CaPd2Au4 [I4/mmm, No. 139] by HSE12s -> density of states within about 0.2 eV of the Fermi level 0.248 states/eV per atom
Nb2Mo2C3 [C2/m, No. 12], Ti replacing Nb, 1 in 8 by MS-B86bl (remark: doubtful: it includes the strain energy of another functional's geometry) -> substitution energy -0.86 eV
γ′-Ni3Al(311) surface [Pm-3m, No. 221], 6.4 Å film by GGA-PBEsol -> surface energy 2.65 J/m2
Hf8FeCoZn2 [I4/mmm, No. 139] by r2SCAN+rVV10 -> volume 18.4 Å³/atom